Computed values

## (101) surface of α-cristobalite SiO2 with 4.9 Q³ silanols/nm², band of the O-H stretch of hydrogen-bonded OH bonded to Si (the lower in wavenumber of 2 such; one mode per cell) at the reacting site after the step O-H* + Mo(NtBu)2(NMe2)2 → O-Mo(NtBu)2(NMe2)* + HNMe2, 1.6 nm² per periodic cell
r2SCAN+rVV10 results
remark: not checked against measurements; the product may have lower forms
infrared intensity (per cell, field normal to the surface): 400 km/mol

## amorphous Al2O3 with 7.2 OH per nm², band of the Si-O stretch of O bonded to Al and Si (mixed with the Al-O stretch of O bonded to Al and Si; one mode per cell) at the reacting site after the step O-H* + SiMe3(NMe2) → O-SiMe3* + HNMe2, 1.1 nm² cell
PBEsol results
remark: not checked against measurements; one small patch, and a learned potential made the glass; the product may have lower forms
infrared intensity (per cell, field normal to the surface): 180 km/mol

## OH/H-terminated Si(100)-(2×1) (one of each per dimer, all OH on the same side of the dimer row), band of the symmetric Mo-O stretch of O bonded to Mo (one mode per cell) at the reacting site after the step O-H* + MoO2Cl2 → O-MoO2Cl* + HCl, 1.2 nm² per periodic cell
PBEsol results
remark: not checked against measurements; the product may have lower forms
infrared intensity (per cell, field normal to the surface): 0.4 km/mol

## β-Si3N4(0001) functionalized with NH2 at 6.0/nm² and NH at 6.0/nm², band of the antisymmetric N-H stretch of weakly hydrogen-bonded NH2 bonded to Si (4 modes per cell) at the reacting site before the step N-H* + Hf(MeCp)2Me(OMe) → N-Hf(MeCp)2(OMe)* + CH4, 1.5 nm² per periodic cell
rev-vdW-DF2 results
remark: not checked against measurements
infrared intensity (per cell, field normal to the surface): 15 km/mol

## hydroxyl-terminated monoclinic HfO2(-111) with 2.3 terminal and 2.3 bridged OH per nm², band of the O-H stretch of hydrogen-bonded OH bonded to two Hf (one mode per cell) at the reacting site after the step O-H* + HfCl4 → O-HfCl3* + HCl, 1.3 nm² per periodic cell
r2SCAN+rVV10 results
remark: not checked against measurements; the product may have lower forms
infrared intensity (per cell, field normal to the surface): 28 km/mol

## Ru(0001), with a quarter layer of O in hcp hollows (2×2), band of the symmetric Ru-O stretch of O bonded to three Ru (mixed with the motion of the slab's own bonds; 4 modes per cell), 1.0 nm² cell
rev-vdW-DF2 results
remark: not checked against measurements
infrared intensity (per cell, field normal to the surface): 13 km/mol

## hydroxyl-terminated bixbyite In2O3(111) with 3.4 bridging OH groups per square nanometer, band of the O-H stretch of OH bonded to two In (3 modes per cell), 1.8 nm² per periodic cell
r2SCAN+rVV10 results
remark: not checked against measurements
infrared intensity (per cell, field normal to the surface): 37 km/mol